1. hexagonal Co (P6_3/mmc, no. 194), randomly located hydrogen interstitial defects (H_i), 12.0 per 100 lattice sites, begun with parallel moments: DFT-PBEsol typical distance from H to the nearest H 2.49 Å, typical distance from H to the nearest Co 1.76 Å, typical distance from Co to the nearest Co 2.41 Å
2. cubic Al (Fm-3m, no. 225), randomly located hydrogen interstitial defects (H_i), 5.8 per 100 lattice sites: DFT-PBEsol typical distance from H to the nearest H 4.53 Å, typical distance from H to the nearest Al 1.86 Å, typical distance from Al to the nearest Al 2.79 Å
3. cubic Cu (Fm-3m, no. 225), randomly located hydrogen interstitial defects (H_i), 12.0 per 100 lattice sites: DFT-PBEsol typical distance from H to the nearest H 2.58 Å, typical distance from H to the nearest Cu 1.81 Å, typical distance from Cu to the nearest Cu 2.50 Å